DFT results

gas-phase oxygen atom transfer reaction RhH(PF3)3 + N2O → RhH(O)(PF3)3 + N2 | ωB97M-V//ωB97X-D3(BJ) (remark: this method missed its lab check on activation energies; a far lower saddle may exist) | activation enthalpy ΔH‡ at 298 K for the singlet pathway from isolated reactants 171.7 kJ mol⁻¹
metathesis reaction Sn(C2H5)(CH3)3 + Zn(C2H5)2 → Sn(C2H5)2(CH3)2 + Zn(C2H5)(CH3) in the gas phase | r²SCAN-D4//ωB97X-D3(BJ) (remark: not checked against measurements) | activation enthalpy ΔH‡ at 298 K for the singlet pathway from isolated reactants 110.6 kJ mol⁻¹
the gas-phase protolysis GeCl2(NH2)2 + NH3 → GeCl(NH2)3 + HCl | PW6B95-D3(BJ)//ωB97X-D3(BJ) (remark: the same calculation in ωB97M-V missed its lab check on activation energies; the saddle lies below the separated products) | activation enthalpy ΔH‡ at 298 K for the singlet pathway from isolated reactants 23.9 kJ mol⁻¹
metathesis reaction Co(CH2CHCH2)(CO)3 + SiH(CH3)3 → CoH(CO)3 + Si(CH2CHCH2)(CH3)3 in the gas phase | PBE0-D3(BJ)//ωB97X-D3(BJ) (remark: not checked against measurements) | activation enthalpy ΔH‡ at 298 K for the singlet pathway from isolated reactants 129.6 kJ mol⁻¹
the gas-phase ligand exchange SiH2ClCH3 + Al(CH3)3 → SiH2(CH3)2 + Al(CH3)2Cl | PW6B95-D3(BJ)//ωB97X-D3(BJ) (remark: not checked against measurements) | activation enthalpy ΔH‡ at 298 K for the singlet pathway from isolated reactants 63.6 kJ mol⁻¹
the gas-phase ligand exchange Sb(N(CH3)2)3 + Al(CH3)3 → Sb(N(CH3)2)2(CH3) + Al(N(CH3)2)(CH3)2 | PW6B95-D3(BJ)//ωB97X-D3(BJ) (remark: not checked against measurements) | activation enthalpy ΔH‡ at 298 K for the singlet pathway from isolated reactants -25.1 kJ mol⁻¹
the gas-phase protolysis WHCl4 + H2 → WH2Cl3 + HCl | PW6B95-D3(BJ)//ωB97X-D3(BJ) (ωB97X-V for some structures) (remark: the same calculation in ωB97M-V missed its lab check on activation energies; strong spin-orbit coupling is left out) | Δ‡H at 298 K (doublet PES, referenced to separated reactants) 91.2 kJ mol⁻¹
gas-phase metathesis (C5H5)Ru(CO)₂(C₂H₅) + SiH(CH3)3 → (C5H5)Ru(CO)₂H + Si(CH2CH3)(CH3)3 | PBE0-D3(BJ)//ωB97X-D3(BJ) (remark: not checked against measurements; part of the path wasn't followed, so the barrier may be higher) | activation enthalpy ΔH‡ at 298 K for the singlet pathway from isolated reactants 177.3 kJ mol⁻¹